Simulation summary

At the r2SCAN meta-GGA level, the (210) surface of wurtzite-stannite Cu2CdGeS4 [Pmn21] (remark: on (210), next to Cd and S) shows a r2SCAN H2(g) dissociative chemisorption barrier of 0.965 eV, a r²SCAN barrier height ΔE‡ for dissociating adsorbed H2 of 1.05 eV, a DFT-r2SCAN transition-state energy for bond cleavage in H2 of 0.97 eV and an E_ads(dissociated H2, adjacent fragments, r2SCAN) of 0.74 eV.

At the HSE06 hybrid DFT level, GeNiO4Zn [Pnma] shows a computed energy band gap of 3.82 eV.

According to r2SCAN meta-GGA, AlB2Ir5Sc2 [P4/mbm] has a computed energy band gap of 0.00 eV.

At the r2SCAN meta-GGA level, Hf2NSn MAX phase(10-10) [P63/mmc] (remark: perhaps lowered by a distortion) shows a specific surface energy of 1.28 J/m².